FeSnPb in Ima2, no. 46, in the ferromagnetic phase
functional: HSE
density of states within about 0.4 eV of the Fermi level: 0.376 states/eV per atom
spin polarisation near the Fermi level: -11.67 %
largest spin moment on one atom: 3.088 μB

CuMn$_{3}$Ag$_{2}$ in Pm, no. 6
functional: HSE
energy of formation: -0.01 eV per atom

ReW3Se7Te in P3m1
functional: optB88-vdW
energy of formation: -0.38 eV per atom

aluminum nitride in Fm$\bar{3}$m, no. 225, [001] axis strained by +1.5%, remaining dimensions unchanged
functional: r²SCAN
hole mass (harmonic mean over directions): 0.616 m_e
energy relative to the unstrained cell: 2.456 meV/atom
uniaxial stress, positive in tension: 6.526 GPa

NiAgCu$_{2}$In$_{2}$ in P3m1, no. 156
functional: BLYP
energy of formation: 0.07 eV per atom

sulfur dioxide in Aea2, no. 41, uniaxial [100] strain of +1.6%
functional: HSE06+D3
calculated band gap: 4.52 eV

YAsSb in P4/nmm, no. 129
functional: PBEsol+SOC
density of states within about 0.4 eV of the Fermi level: 0.601 states/eV per atom

PbSnTeSe in Pmm2, no. 25, [100] axis strained by -1.5%, remaining dimensions unchanged
functional: HSE
calculated band gap: 0.22 eV

Co4ZnAl3 in P4/mmm, on the lattice of Co4ZnGa3
functional: HSE
bulk modulus: 175 GPa

IrCo$_{2}$PdGa$_{4}$ in R$\bar{3}$m, no. 166
functional: GGA-PBEsol
bulk modulus: 190 GPa

In$_{8}$Al$_{2}$P$_{8}$BiSb in Pm, no. 6, (010) biaxial strain, ε = -1%
functional: r²SCAN
longest distance from Bi to its first shell of neighbours: 2.857 Å

AlGaS$_{2}$Se in Cmc2$_{1}$, no. 36, (010) biaxial strain, ε = -0.8%
functional: rev-vdW-DF2
volume: 20.6 Å³ per atom